Calculated properties

V5O9 (P-1) by r2SCAN meta-GGA -> formation energy -2.56 eV/atom
(112) ThCo₂La₂SrO₈ surface (P4/nbm) by r2SCAN meta-GGA -> E_surf 0.95 J/m2